Simulation summary

a-In–Ga–Zn–O with cation ratio In:Ga:Zn = 1:1:4, O atom (bonded to 1 In and 3 Zn; 2.76 Å from the defect) at an O vacancy (charge 0; the missing O was bonded to 1 In and 3 Zn; nearest metals Zn at 1.5 Å, Zn at 1.6 Å, Zn at 1.6 Å, In at 2.4 Å and Zn at 3.6 Å) / LAK on r2SCAN geometries (remark: such values missed their lab check; a learned potential made the glass) / NQCC C_Q for ¹⁷O 3.87 MHz
gallium zinc oxide (amorphous, 1 Ga per 1 Zn), O atom (bonded to 2 Ga and 2 Zn; to 2 Ga and 1 Zn without the defect; 3.11 Å from the defect) at interstitial H (charge +1; as a hydroxyl; nearest metals Zn at 2.2 Å, Zn at 2.5 Å, Ga at 2.7 Å, Zn at 2.7 Å and Ga at 2.8 Å) / r²SCAN (remark: such values missed their lab check; a learned potential made the glass; includes a lasting rearrangement of the glass) / NQCC C_Q for ¹⁷O 4.10 MHz / asymmetry parameter of the nuclear quadrupole interaction 0.48
a-In–Ga–Zn–O with cation ratio In:Ga:Zn = 1:2:1, O atom (bonded to 2 Ga and 1 Zn; 3.21 Å from the defect) at an O vacancy holding two H (charge +2; as one H on metal and a hydroxyl; the missing O was bonded to 2 Ga and 1 Zn; nearest metals Ga at 1.6 Å, Zn at 2.7 Å, Ga at 2.8 Å, Ga at 2.8 Å and Ga at 3.1 Å) / HSE06 on r2SCAN geometries (remark: such values missed their lab check; a learned potential made the glass) / NQCC C_Q for ¹⁷O 5.87 MHz
indium zinc oxide (amorphous, 2 In per 1 Zn), O atom (bonded to 3 In and 1 Zn at 1.94 to 2.20 Å), pristine, quenched model 6 / LAK on r2SCAN geometries (remark: such values missed their lab check; a learned potential made the glass) / NQCC C_Q for ¹⁷O 2.10 MHz
indium gallium oxide (amorphous, 1 In per 5 Ga), O atom (bonded to 3 Ga; 3.41 Å from the defect) at an O vacancy (charge 0; the missing O was bonded to 3 Ga; nearest metals Ga at 1.4 Å, Ga at 1.7 Å, Ga at 2.8 Å, Ga at 3.1 Å and Ga at 3.3 Å) / HSE06 on r2SCAN geometries (remark: such values missed their lab check; a learned potential made the glass; includes a lasting rearrangement of the glass) / NQCC C_Q for ¹⁷O 3.55 MHz
a-In–Ga–Zn–O with cation ratio In:Ga:Zn = 1:4:1, O atom (bonded to 2 In and 1 Ga; 2.69 Å from the defect) at interstitial H (charge -1; as H on metal; nearest metals In at 1.8 Å, In at 3.0 Å, Ga at 3.1 Å, Ga at 3.2 Å and Ga at 3.2 Å) / HSE06 on r2SCAN geometries (remark: such values missed their lab check; a learned potential made the glass; usually not the lowest form at this charge; includes a lasting rearrangement of the glass) / NQCC C_Q for ¹⁷O 5.37 MHz
amorphous In-Ga-Zn oxide (In:Ga:Zn = 3:1:1), O atom (bonded to 3 In and 1 Ga at 2.05 to 2.28 Å), defect-free, quenched sample 7 / LAK on r2SCAN geometries (remark: such values missed their lab check; a learned potential made the glass) / NQCC C_Q for ¹⁷O -1.89 MHz
a-In–Ga–Zn–O with cation ratio In:Ga:Zn = 1:3:2, O atom (bonded to 1 Ga and 3 Zn; 2.92 Å from the defect) at an O vacancy holding two H (charge 0; as two H on metals; the missing O was bonded to 2 Ga and 2 Zn; nearest metals Zn at 1.9 Å, Ga at 2.0 Å, Ga at 2.1 Å, Zn at 2.4 Å and Zn at 3.4 Å) / r²SCAN (remark: such values missed their lab check; a learned potential made the glass) / NQCC C_Q for ¹⁷O 3.41 MHz / asymmetry parameter of the nuclear quadrupole interaction 0.41
amorphous InGaZnO4 (cooled at 3 K/ps), O atom (bonded to 1 In, 1 Ga and 1 Zn; 3.19 Å from the defect) at an O vacancy with one H 2.9 Å away (charge -1; as H on metal; the missing O was bonded to 3 In; the metals nearest to the vacant site are In at 1.9 Å, In at 1.9 Å, In at 2.0 Å, Zn at 2.9 Å and Ga at 3.5 Å) / r²SCAN (remark: such values missed their lab check; a learned potential made the glass; metals trap two of the electrons, and in HSE06 such forms are almost never as stable as charge +1; includes a lasting rearrangement of the glass) / NQCC C_Q for ¹⁷O 4.59 MHz / asymmetry parameter of the nuclear quadrupole interaction 0.28
a-In–Ga–Zn–O with cation ratio In:Ga:Zn = 1:3:6, O atom (bonded to 1 In and 3 Zn at 1.94 to 2.12 Å), pristine, quenched model 5 / r2SCAN with semicore states (remark: such values missed their lab check; a learned potential made the glass) / NQCC C_Q for ¹⁷O -1.78 MHz
gallium zinc oxide (amorphous, 1 Ga per 2 Zn), O atom (bonded to 1 Ga and 3 Zn; to 1 Ga and 2 Zn without the defect; 3.91 Å from the defect) at an O vacancy (charge +2; the missing O was bonded to 1 Ga and 2 Zn; nearest metals Zn at 1.9 Å, Ga at 2.2 Å, Zn at 2.6 Å, Ga at 3.2 Å and Ga at 3.9 Å) / LAK on r2SCAN geometries (remark: such values missed their lab check; a learned potential made the glass; includes a lasting rearrangement of the glass) / NQCC C_Q for ¹⁷O -2.75 MHz
amorphous In-Ga oxide (In:Ga = 1:1), O atom (bonded to 1 In and 2 Ga; 2.88 Å from the defect) at an O vacancy holding two H (charge +2; as one H on metal and a hydroxyl; the missing O was bonded to 2 In and 1 Ga; nearest metals Ga at 1.8 Å, In at 2.3 Å, In at 2.9 Å, In at 3.7 Å and Ga at 3.7 Å) / HSE06 on r2SCAN geometries (remark: such values missed their lab check; a learned potential made the glass) / NQCC C_Q for ¹⁷O 4.21 MHz
indium zinc oxide (amorphous, 1 In per 2 Zn), O atom (bonded to 2 In and 2 Zn at 1.96 to 2.20 Å), pristine, quenched model 3 / r2SCAN with semicore states (remark: such values missed their lab check; a learned potential made the glass) / NQCC C_Q for ¹⁷O 2.55 MHz
a-In–Ga–Zn–O with cation ratio In:Ga:Zn = 1:1:2, O atom (bonded to 2 Ga and 1 Zn; 2.81 Å from the defect) at an O vacancy holding one H (charge +1; as H on metal; the missing O was bonded to 1 Ga and 2 Zn; nearest metals Ga at 1.9 Å, Zn at 1.9 Å, Zn at 2.5 Å, Ga at 3.3 Å and Zn at 3.4 Å) / HSE06 on r2SCAN geometries (remark: such values missed their lab check; a learned potential made the glass) / NQCC C_Q for ¹⁷O 5.40 MHz
indium gallium oxide (amorphous, 2 In per 1 Ga), O atom (bonded to 2 In and 1 Ga; 2.75 Å from the defect) at interstitial H (charge -1; as a hydroxyl; nearest metals In at 2.6 Å, In at 2.6 Å, Ga at 2.8 Å, Ga at 2.9 Å and In at 2.9 Å) / r²SCAN (remark: such values missed their lab check; a learned potential made the glass; it may ionize in a larger cell; metals trap two of the electrons, and in HSE06 such forms are almost never as stable as charge +1; includes a lasting rearrangement of the glass) / NQCC C_Q for ¹⁷O 4.96 MHz / asymmetry parameter of the nuclear quadrupole interaction 0.87
a-In–Ga–Zn–O with cation ratio In:Ga:Zn = 4:1:1, O atom (bonded to 3 In and 1 Ga; 2.84 Å from the defect) at an O vacancy holding one H (charge -1; as H on metal; the missing O was bonded to 3 In; nearest metals In at 1.4 Å, In at 2.2 Å, In at 2.6 Å, In at 3.6 Å and Ga at 3.8 Å) / r²SCAN (remark: such values missed their lab check; a learned potential made the glass; metals trap two of the electrons, and in HSE06 such forms are almost never as stable as charge +1; includes a lasting rearrangement of the glass) / NQCC C_Q for ¹⁷O 2.30 MHz / asymmetry parameter of the nuclear quadrupole interaction 0.85
indium gallium oxide (amorphous, 1 In per 2 Ga), O atom (bonded to 2 In and 1 Ga; to 1 In and 2 Ga without the defect; 3.31 Å from the defect) at an O vacancy (charge +2; the missing O was bonded to 3 In and 1 Ga; nearest metals Ga at 2.3 Å, In at 2.3 Å, In at 2.4 Å, In at 2.7 Å and Ga at 2.9 Å) / LAK on r2SCAN geometries (remark: such values missed their lab check; a learned potential made the glass) / NQCC C_Q for ¹⁷O 2.73 MHz
amorphous Ga2O3, O atom (bonded to 3 Ga at 1.87 to 2.02 Å), defect-free, quenched sample 5 / LAK on r2SCAN geometries (remark: such values missed their lab check; a learned potential made the glass; the sign means little, as η is near 1) / NQCC C_Q for ¹⁷O -2.90 MHz
gallium zinc oxide (amorphous, 5 Ga per 1 Zn), O atom (bonded to 1 Ga and 3 Zn; 3.07 Å from the defect) at interstitial H (charge -1; as H on metal; nearest metals Zn at 1.6 Å, Ga at 1.7 Å, Ga at 3.0 Å, Ga at 3.1 Å and Ga at 3.6 Å) / LAK on r2SCAN geometries (remark: such values missed their lab check; a learned potential made the glass; usually not the lowest form at this charge) / NQCC C_Q for ¹⁷O -3.76 MHz
a-In–Ga–Zn–O with cation ratio In:Ga:Zn = 10:1:1, O atom (bonded to 4 In; 3.91 Å from the defect) at an O vacancy (charge +2; the missing O was bonded to 2 In and 1 Zn; nearest metals Zn at 1.7 Å, In at 2.5 Å, In at 2.6 Å, In at 3.4 Å and In at 3.5 Å) / r²SCAN (remark: such values missed their lab check; a learned potential made the glass; the sign means little, as η is near 1) / NQCC C_Q for ¹⁷O 2.23 MHz / asymmetry parameter of the nuclear quadrupole interaction 0.95
a-In–Ga–Zn–O with cation ratio In:Ga:Zn = 2:3:1, O atom (bonded to 2 In, 1 Ga and 1 Zn; 2.90 Å from the defect) at an O vacancy holding one H (charge -1; as H on metal; the missing O was bonded to 3 In and 1 Ga; nearest metals Ga at 2.0 Å, In at 2.3 Å, In at 2.3 Å, In at 2.4 Å and Ga at 2.8 Å) / r²SCAN (remark: such values missed their lab check; a learned potential made the glass; it may ionize in a larger cell; metals trap two of the electrons, and in HSE06 such forms are almost never as stable as charge +1; includes a lasting rearrangement of the glass) / NQCC C_Q for ¹⁷O 3.40 MHz / asymmetry parameter of the nuclear quadrupole interaction 0.75
a-In–Ga–Zn–O with cation ratio In:Ga:Zn = 5:1:6, O atom (bonded to 1 Ga and 2 Zn; 3.44 Å from the defect) at interstitial H (charge -1; as a hydroxyl; nearest metals Zn at 2.4 Å, Zn at 2.4 Å, In at 2.6 Å, In at 2.7 Å and Ga at 3.1 Å) / r²SCAN (remark: such values missed their lab check; a learned potential made the glass; it may ionize in a larger cell; metals trap two of the electrons, and in HSE06 such forms are almost never as stable as charge +1) / NQCC C_Q for ¹⁷O 3.32 MHz / asymmetry parameter of the nuclear quadrupole interaction 0.82
amorphous In-Ga-Zn oxide (In:Ga:Zn = 5:1:3), O atom (bonded to 3 In and 1 Zn; 1.86 Å from the defect) at an O vacancy (charge +2; the missing O was bonded to 2 In and 2 Zn; nearest metals In at 2.1 Å, Zn at 2.4 Å, In at 2.6 Å, Zn at 2.8 Å and Zn at 2.8 Å) / r²SCAN (remark: such values missed their lab check; a learned potential made the glass; includes a lasting rearrangement of the glass) / NQCC C_Q for ¹⁷O 2.61 MHz / asymmetry parameter of the nuclear quadrupole interaction 0.85
gallium zinc oxide (amorphous, 1 Ga per 5 Zn), O atom (bonded to 4 Zn at 1.92 to 2.12 Å), pristine, quenched model 4 / r2SCAN with semicore states (remark: such values missed their lab check; a learned potential made the glass) / NQCC C_Q for ¹⁷O 1.54 MHz